formula  symmetry  case  theory  result
Al4 Ti1 V1  I41md, no. 109  -  PBEsol  formation energy per atom -0.3 eV per atom
Na2Ti3N4  P-3m1  (0001) surface  r²SCAN  electron work function 3.7 eV
As1 Fr1 K2  Fm-3m, no. 225  -  PBEsol  magnetic moment 0.0 μB/atom
K3OsNb2O9  P63/mmc  -  HSE06  calculated E_gap 1.8 eV
CrFe3As3  C2/m  -  r²SCAN+rVV10  volumetric mass density 7.09 g/cm^3; energy above the lowest-energy combination of other phases 72 meV per atom; cohesive energy Ec 4.08 eV per atom; density of states at the Fermi energy 0.39 per eV per atom
Al2 Fe2 Si3  Fmm2, no. 42  -  r²SCAN  volumetric mass density 4.58 g/cm^3; energy above the lowest-energy combination of other phases 262 meV per atom; cohesive energy Ec 4.35 eV per atom; density of states at the Fermi energy 0.19 per eV per atom
Li1 Ni1 Pd2  P4/mmm, no. 123  (110)-oriented surface  PBEsol  specific surface energy 1.8 J m-2
Al1 Fe3 N4  P-43m, no. 215  -  r²SCAN  V/N 11 Å3/atom
Zn6FeRhO9  P63/mmc  -  r²SCAN+U  magnetic moment 0.0 μB/atom
Cu1 Nb1 Sb1 Si1  P4/nmm, no. 129  -  r²SCAN+rVV10  volumetric mass density 7.82 g/cm^3; energy above the lowest-energy combination of other phases 276 meV per atom; cohesive energy Ec 4.76 eV per atom; density of states at the Fermi energy 0.39 per eV per atom
B2 Fe1 V2  P4/mbm, no. 127  -  r²SCAN  G 203 GPa; Young's modulus E 483 GPa
Ti2SnO6  P-421m  -  r²SCAN+rVV10  magnetic moment 0.0 μB/atom